Cd2Zn3S3Se2 in Imm2, +2% biaxial strain in the (010) plane by r²SCAN → lowest optical phonon at the zone centre (negative if imaginary) 43.43 cm⁻¹, mean electronic relative permittivity 5.934, long-wavelength refractive index (mean over directions) 2.436
ScRh$_{2}$NiB in P4/mmm, #123 by r²SCAN → lattice constant a 4.099 Å, lattice constant c 3.857 Å, density 8.206 g/cm³, mean distance to the nearest neighbour 2.154 Å, shortest distance from B to its first shell of neighbours 1.928 Å, longest distance from B to its first shell of neighbours 2.050 Å